{"compound": "ordered W0.5Mo0.5NiP2", "space_group": "P-6m2", "method": "r2SCAN meta-GGA", "shear modulus [GPa]": 101, "E [GPa]": 259}
{"compound": "AlVO4", "space_group": "Cmcm", "method": "r2SCAN meta-GGA", "shear modulus [GPa]": 76, "E [GPa]": 188}
{"compound": "Pt9Au6B2", "space_group": "P31m", "method": "r2SCAN meta-GGA", "shear modulus [GPa]": 39, "E [GPa]": 111}
{"compound": "NiGe64", "space_group": "R-3m", "method": "r2SCAN meta-GGA", "shear modulus [GPa]": 53, "E [GPa]": 128}
{"compound": "CaMn2Si4O12", "space_group": "P-1", "method": "r2SCAN+U+rVV10", "shear modulus [GPa]": 41, "E [GPa]": 104}
{"compound": "LaHf2N3", "space_group": "P63mc", "method": "r2SCAN meta-GGA", "shear modulus [GPa]": 132, "E [GPa]": 329}
{"compound": "AgCd2InS4", "space_group": "Cm", "method": "r2SCAN+rVV10", "shear modulus [GPa]": 14, "E [GPa]": 40}
{"compound": "InGa2O4F", "space_group": "R-3m", "method": "r2SCAN+rVV10", "shear modulus [GPa]": 74, "E [GPa]": 197}
{"compound": "TiCuH", "space_group": "P4/nmm", "method": "r2SCAN+rVV10", "shear modulus [GPa]": 71, "E [GPa]": 183}
{"compound": "Zr3Ta2Si3C", "space_group": "P63/mcm", "method": "r2SCAN meta-GGA", "shear modulus [GPa]": 132, "E [GPa]": 321}
{"compound": "β-In(IO3)3", "method": "r2SCAN meta-GGA", "shear modulus [GPa]": 17, "E [GPa]": 44}
{"compound": "Ti5SiSb3", "space_group": "P63/mcm", "method": "r2SCAN meta-GGA", "shear modulus [GPa]": 78, "E [GPa]": 193}
{"compound": "Y2Ta3Ge4", "space_group": "Pnma", "method": "r2SCAN meta-GGA", "shear modulus [GPa]": 94, "E [GPa]": 231}
{"compound": "Sc8C5H3", "space_group": "P-4m2", "method": "DFT (PBEsol)", "shear modulus [GPa]": 90, "E [GPa]": 218}
{"compound": "La2SnO", "space_group": "P21/c", "method": "r2SCAN meta-GGA", "shear modulus [GPa]": 14, "E [GPa]": 37}
{"compound": "Cs2Zr7Ta2C6Bi4", "space_group": "P-1", "method": "r2SCAN meta-GGA", "shear modulus [GPa]": 29, "E [GPa]": 71}